First-principles data

Ba4Sb3 (space group I-43d), neutral interstitial Sb (Sb_i), 28 atoms/cell
functional: DFT-PBEsol
density of states within about 0.4 eV of the Fermi level: 0.529 states/eV per atom

N2Sc3Zn (space group P63/mmc), substitutional In on the Zn site (In_Zn), 1 out of 8
functional: DFT-PBEsol
density of states within about 0.4 eV of the Fermi level: 0.495 states/eV per atom

Fe5NiPt4 (space group Pmmm)
functional: DFT-PBEsol
density of states within about 0.4 eV of the Fermi level: 0.798 states/eV per atom
spin polarisation near the Fermi level: -30.28 %
largest spin moment on one atom: 2.878 μB

Hf5Ru6Zr (space group Cmmm), neutral missing Hf atom (v_Hf) (site 1 of 3), 36 atoms/cell
functional: BEEF-vdW
density of states within about 0.4 eV of the Fermi level: 0.310 states/eV per atom

AlCo3Ge2Ti2W (space group Pm)
functional: optB88-vdW
density of states within about 0.4 eV of the Fermi level: 0.847 states/eV per atom
spin polarisation near the Fermi level: 0.01 %
largest spin moment on one atom: 0.219 μB

ordered Ag3In0.5Al0.5 (space group P4/mmm), substitutional Pt on the Ag site (Pt_Ag) (next to 8 Ag, 2 Al and 2 In), 1 out of 24
functional: HISS
density of states within about 0.4 eV of the Fermi level: 0.266 states/eV per atom

Co6P4Ti (space group P-6m2), substitutional S on the P site (S_P) (6-fold site), 1 out of 12
functional: r2SCAN+rVV10
density of states within about 0.4 eV of the Fermi level: 0.779 states/eV per atom

Ir3Co (space group Pmmm), Ru substituting for Co, 25% Ru
functional: optB86b-vdW
density of states within about 0.4 eV of the Fermi level: 1.099 states/eV per atom
spin polarisation near the Fermi level: -2.39 %
net spin moment of the cell: 2.205 μB
largest spin moment on one atom: 1.068 μB